According to optB88-vdW//rev-vdW-DF2, *CH3CH2CHC → *CH3CHCHC + *H over Ru(10-11) (remark: the same calculation in rev-vdW-DF2 missed its lab check) has a forward activation barrier from the adsorbed reactant of 0.32 eV.

At the RPBE//rev-vdW-DF2 level, the reaction Al(CH3)Br* → Al(CH3)* + Br* on Mo(111) shows a forward activation barrier from the adsorbed reactant of 0.11 eV.

According to r²SCAN+rVV10//rev-vdW-DF2, the surface reaction SiH3OC(CH3)(CHC(CH3)(O))_ads → acac_ads + SiH3_ads on Rh(211) (acac: acetylacetonate) (remark: the same calculation in rev-vdW-DF2 missed its lab check; a lower, chelated state may have been missed; the path may rise further; it probably has a faster way to split; only an estimate, as no saddle converged; the slab's lower magnetic state isn't used; further bonds break past the saddle) has a forward activation barrier from the adsorbed reactant of 0.12 eV.

At the optB88-vdW//rev-vdW-DF2 level, the elementary step CH2CCCCH2* → CH2CCCCH* + H* at the Co/Si-terminated (110) surface of CoSi2 (remark: the same calculation in rev-vdW-DF2 missed its lab check) shows a forward activation barrier from the adsorbed reactant of 0.67 eV and a transition-state energy referenced to the vapour-phase reactant of -2.47 eV.